Formula, System, Functional, Remark, Strain energy of the glass at the transition state of migration [eV]
amorphous TiO2 with one added Ru atom, "net charge 0, mean of the cells", r2SCAN, a learned potential made the glass; a saddle is unconfirmed, 1.65